Simulation summary

Formula & Symmetry & Method & Remark & Result \\
\hline
HfLiCsBr$_4$Cl$_2$ & C2, #5 & PET-MAD-S 1.6 (machine-learned potential) & - & cell volume per atom 35.4 Å³ per atom \\
Pd3MoSe5 & R3 & optB86b-vdW & - & D(E) averaged from about 0.2 eV below to about 0.2 eV above E$_F$ 0.528 states/eV per atom \\
GaNbO4 & I-4 & PBEsol & without LO-TO splitting & highest-frequency Γ mode without LO–TO splitting 1014 cm^-1 \\
VRbF$_3$ & Pm-3m, #221 & HSE06 & - & largest local magnetic moment (spin contribution) 2.455 μ_B \\